First-principles data

Crystal  Symmetry  Functional  Remark  ΔHf [eV atom⁻¹]
Rh3In4  R-3m, rhombohedral  HSE06 hybrid DFT  doubtful: it includes the strain energy of another functional's geometry  -0.60
BaSb2P  C2/m, monoclinic  SCAN  doubtful: it includes the strain energy of another functional's geometry  -0.58